{"formula": "ordered Cd0.5Hg0.5Te", "sg": "R3m", "xc": "PBEsol", "lowest optical-branch frequency at the BZ center (negative for an imaginary mode) [1/cm]": 23.75, "κph(300 K) perpendicular to the c axis [W/(m·K)]": 2.098}
{"formula": "NbMn4Al", "sg": "F-43m", "xc": "PBEsol", "ΔEf [eV atom⁻¹]": -0.24}
{"formula": "ordered Mg0.5Hg0.5GeAs1.5P0.5", "sg": "P1", "xc": "PBEsol", "ΔEf [eV atom⁻¹]": -0.11}
{"formula": "wurtz-stannite Ag2CdSiS4", "case": "[010]–[100] shear strain: +3.6%", "xc": "HSE06", "lowest optical-branch frequency at the BZ center (negative for an imaginary mode) [1/cm]": 35.09}